Computed values

* BaEu2P2O8 (space group R-3m, #166): DFT (r2SCAN) magnetic moment per atom 1.08 μB/atom
* LaBaLiTeO6 (space group F-43m, #216): hybrid DFT (HSE06) computed direct gap E_g^dir 5.34 eV, computed band gap including spin-orbit coupling 5.34 eV, computed minimum direct band gap with spin-orbit coupling 5.34 eV
* Au8Ni4Sr (space group I4/mmm, #139): DFT (r2SCAN) zz component of the Sr electric-field-gradient tensor in its principal axis system 1.24 ×10²¹ V/m², EFG asymmetry parameter η at the Sr site 0.13, Sr quadrupolar coupling magnitude 9.18 MHz, highest NQR transition frequency for Sr 1.53 MHz
* PdIrGe2 (space group P2_1/m, #11): DFT (r2SCAN) interband contribution to ε_2 at 3 eV 15, interband contribution to ε_2 at 5 eV 12
* C8H12N2NiO4S (space group Pmc21): r2SCAN+rVV10 magnetic moment per atom 0.07 μB/atom
* Hf4GdLa3O14 (space group R-3m, #166): DFT (r2SCAN) n-type DOS effective mass 6.3 mₑ, N_C (300 K) 3.9e+20 cm^-3, energy of the next same-spin conduction band above the lowest conduction band 0.00 eV, absolute energy difference between the majority- and minority-spin conduction band edges 0.40 eV, hole effective mass m_h* 1.6 mₑ, m_dh* 3.0 mₑ
* AgPO3 (space group P2_1/c, #14): DFT (r2SCAN) computed E_gap 2.56 eV
* GaPt4Ge (space group P4/mmm, #123): DFT (r2SCAN) unscreened free-electron (Drude) plasma energy 5.97 eV, lowest bulk plasmon energy 21.12 eV, −ε′/ε″ (633 nm) 0.28, solar-weighted absorptance of an optically thick sample 37 %, luminous transmittance T_lum for a 10 nm thin film 22 %, width of the hyperbolic region 0.00 eV
* Al4Cu3PtLa2 (space group P-4m2, #115): DFT (r2SCAN) absorption cross section per unit volume of a small sphere in water from 400 to 700 nm 24 μm²/μm³, absorption cross section per unit volume of a small sphere in water from 700 to 1350 nm 5.7 μm²/μm³
* MnCa3P3 (space group Imm2, #44): DFT (r2SCAN) slope of ln(magnetic moment) vs. ln(volume) 0.28, bulk modulus (K) 57.7 GPa
* Al4Sr11BaO16F4 (space group P422, #89): DFT (r2SCAN) zz component of the Ba electric-field-gradient tensor in its principal axis system 10.8 ×10²¹ V/m², EFG asymmetry parameter η at the Ba site 0.00, Ba quadrupolar coupling magnitude 61.4 MHz, highest NQR transition frequency for Ba 30.7 MHz
* NiO2F (space group P-1): r2SCAN+U+rVV10 atomic volume 11.4 Å^3/atom
* C16H17ClO6 (space group C2, #5): r2SCAN+rVV10 n-type DOS effective mass 8.6 mₑ, N_C (300 K) 6.3e+20 cm^-3, energy difference between the first and second conduction bands 0.00 eV, hole effective mass m_h* 42 mₑ, m_dh* 13 mₑ, N_V (300 K) 1.2e+21 cm^-3
* Al5Ag4Ca2 (space group Fmmm, #69): DFT (r2SCAN) elastic stiffness C11 143 GPa, elastic stiffness C12 47.1 GPa, elastic stiffness C13 45.5 GPa, elastic stiffness C22 92.9 GPa, elastic stiffness C23 45.2 GPa, elastic stiffness C33 135 GPa
* GaNiFeTi (space group F-43m, #216): DFT (r2SCAN) real relative permittivity (n² − k²) at 633 nm 7.6, ε_2 at 633 nm 20
* Ca5MnP4 (space group Cm): DFT (r2SCAN) avg. spin mag. moment per Mn (own + induced) 4.86 μ_B
* Al2AuSc (space group Cmcm, #63): DFT (r2SCAN) Al quadrupolar coupling magnitude 2.72 MHz, highest NQR transition frequency for Al 0.807 MHz
* Rb2YNpTe4 (space group P2/m): r2SCAN+rVV10 heat of formation -1.54 eV/atom
* Bi2K8Po (space group Immm, #71): r2SCAN+rVV10 atomic volume 41.3 Å^3/atom
* VPdTe4 (space group Cm, #8): r2SCAN+rVV10 atomic volume 25.7 Å^3/atom
* Tl3VS4 (space group I-43m): hybrid DFT (HSE06) computed E_gap 2.73 eV [experiment: optical gap 1.8 eV (optical transmittance edge)]
* RhNb (space group Pmma, #51): DFT (r2SCAN) reflectivity at 450 nm 54 %, reflectivity at 550 nm 58 %, reflectivity at 633 nm 59 %, reflectivity at 650 nm 59 %
* titanite-type AlCaSiO4F: DFT (r2SCAN) conduction-band effective mass at 6° from the c axis 0.42 mₑ, effective electron mass in the b direction 0.55 mₑ, electron effective mass m* along a direction tilted 6° from the reciprocal axis a* 0.56 mₑ
* RhKAs2O7 (space group P-1, #2): r2SCAN shifted to the HSE06 gap refractive index extrapolated to infinite wavelength 1.89, high-frequency relative permittivity 3.58, refractive index n (λ = 589 nm) 1.94, optical birefringence (λ → ∞) 0.058, optical birefringence at 589 nm 0.068, Abbe's number 22